{"compound": "gaseous PH2(NH2)", "system": "name: aminophosphine", "method": "CCSD(T)//ωB97X-D3(BJ)", "remark": "not checked against measurements", "ionization energy without geometry relaxation [eV]": 9.89, "adiabatic IP [eV]": 8.56}
{"compound": "interstitial O2 molecule in In2O3 (amorphous)", "system": "site by a void, relaxed structure for q = 0: triplet O2, r(O–In) = 2.62 Å at one end, no O–metal bond at the other", "method": "DD-PBE0", "remark": "a learned potential made the glass; not checked against measurements, and a related check on crystals missed; one site in one model", "(2-/0) thermodynamic transition level below the conduction band edge [eV]": 0.54, "(-/0) thermodynamic transition level below the conduction band edge [eV]": 0.28, "(2-/-) thermodynamic transition level below the conduction band edge [eV]": 0.80}
{"compound": "Si–Si bond-breaking reaction of F⁻ with Si(GeH3)2(OH)-SiH3, a cluster model for SiGe, in water", "system": "1 M etchant, 3 more waters treated explicitly, associative channel, distinct from the lowest-lying path found", "method": "LC-ωPBE-D3(BJ)/SMD//B3LYP-D4", "remark": "this method missed its lab check", "maximum Gibbs energy rise from the reactants or any minimum to a later transition state at 25 °C [kJ mol⁻¹]": 94.8}
{"compound": "SiOₓ glass (x = 1.5, simulated as Si44O66)", "system": "reaction Si-O + H2O → Si-OH + H-O of one molecule with one Si-O bond, for one representative 1.6 Å Si–O bond, attacked Si coordinated by 4 O, leaving O by 2 Si, Si–O–Si angle 156°", "method": "transition-state theory on r2SCAN+rVV10", "remark": "not checked against measurements; the glass is a bond-switching model; may be several orders of magnitude too high; the attacked bond doesn't fully break; a higher saddle may lie on the way; no tunnelling or back reaction", "log10 of the first-order rate constant in s⁻¹ at 25 °C for a molecule adjacent to the bond": -7.0, "log10 of the reaction rate per bond in s⁻¹ at 25 °C, in equilibrium with the gas at 1 bar": -16.8}
{"compound": "decomposition of adsorbed CHCHCHCHC to adsorbed CHCHCHC and adsorbed CH on the Ru(0001) surface", "method": "r2SCAN+rVV10//rev-vdW-DF2", "remark": "not checked against measurements", "ΔE of reaction with adsorbates at infinite separation [eV]": -0.19}
{"compound": "titanium substituting for aluminum at the 180-degree domain wall on (10-10) in wurtzite AlN", "system": "inversion domain boundary of zigzag IDB* type, charge state +1, wall area per defect 93 Å², wall advancing as a flat plane", "method": "r2SCAN on r2SCAN+rVV10 geometries", "remark": "not checked against measurements", "clean-wall barrier for an equal wall area [eV]": 3.110}
{"compound": "MFM capacitor of o-phase (Pca21) Hf0.5Zr0.5O2 (001) with its TaN(001) top and bottom electrodes shorted", "system": "8 cation planes thick, ordered alloy, rock-salt TaN strained to fit the film, abrupt single-domain model, polarization counted from cubic fluorite, at the interface that the polarization points away from", "method": "r2SCAN+rVV10", "remark": "not checked against measurements; the electrode is strained by up to 6.9%; the film reconstructed here", "height of the first electrode layer above the film's outermost cations [Å]": 2.72, "out-of-plane buckling of the electrode's atomic layer adjacent to the film [Å]": 0.40, "Q_Bader/A of the electrode's nearer half [e/nm²]": 2.05, "mean QTAIM charge of the outermost O atoms in the film [e]": -1.33, "maximum height of the film's O atoms above its outermost cation plane [Å]": 0.89}
{"compound": "alpha-quartz silica", "system": "nearest-neighbor V_O–V_O pair, +1 charge state, S = 1/2, symmetry close to C1", "method": "PBEsol on HSE06 geometries", "remark": "this charge is never the stable one", "net spin magnetization summed over all O sites [electrons]": 0.23, "net spin magnetization summed over all Si sites [electrons]": 0.77}
{"compound": "TiN(111), with a full layer of F in the places of the next N", "system": "reaction F* + SiMe3(NMe2) → NMe2* + SiMe3F (SiMe3(NMe2) = (dimethylamino)trimethylsilane), 0.93 nm² cell", "method": "rev-vdW-DF2//r2SCAN+rVV10", "remark": "not checked against measurements", "reaction energy to the fully separated products, referenced to the separated reactants [eV]": 0.79}
{"compound": "the gas-phase ion-pair formation e⁻ + SiH3Ph → SiH3⁻ + Ph⁺ + e⁻", "method": "CCSD(T)//ωB97X-D3(BJ)", "remark": "not checked against measurements", "thermochemical threshold at 0 K [eV]": 11.02}
{"compound": "loss of one hydrogen atom from CH3* to give CH2* + H* on Ir(111) precovered with CH3 at 7.8 per nm²", "system": "lateral cell area: 1.03 nm²", "method": "optB88-vdW//rev-vdW-DF2", "remark": "the same calculation in rev-vdW-DF2 missed its lab check on clean surfaces' barriers", "E_a from the adsorbed reactant [eV]": 0.40, "E_TS(covered) − E_TS(clean), both relative to the gas phase [eV]": 1.10}
{"compound": "M-phase (P21/c) ZrO2 (111) film with 8 layers of metal ions and vacuum on both sides", "system": "unpassivated", "method": "LDA on r2SCAN+rVV10 geometries", "remark": "not checked against measurements", "surface energy γ (mean of both faces) [J m-2]": 1.52, "E_rel (reference: bulk monoclinic P21/c) [meV per cation]": 292.9, "abs(E_vac(top face) − E_vac(bottom face)) [eV]": 0.00}